First-principles data

Calculations on the Ta_Zr defect in monoclinic ZrO2 in No. 14 (q = +1) with r2SCAN meta-GGA yield a Bader charge of Zr (one atom 3.6 Å from the defect's centre) of 2.67 e, a Bader charge of O (one atom 3.6 Å from the defect's centre) of -1.30 e and a Bader charge of Zr (one atom 3.9 Å from the defect's centre) of 2.67 e.